monoclinic HfO2 (P21/c), La on Hf's site next to Si on Hf's site by PBE0 (remark: the host may rearrange around La_Hf–Si_Hf(+2)) -> metastable transition level above valence band (+2/+1) 0.72 eV